Calculated properties

DFT-r2SCAN gives Y2TiCo16 (R3m, no. 160) a heat of formation of -0.11 eV atom⁻¹. DFT-r2SCAN predicts that TaRhAu2 (I-4m2, no. 119) has a real part ε_1 of the complex permittivity for 633 nm light of 16 and an imaginary part of the relative permittivity at 633 nm of 24. DFT-HSE06 gives CuFe5(PO4)6 (R3, no. 146) a calculated band gap E_g of 2.12 eV. DFT-r2SCAN predicts that MgZr3 (Pmmn, no. 59) has a heat of formation of 0.05 eV atom⁻¹.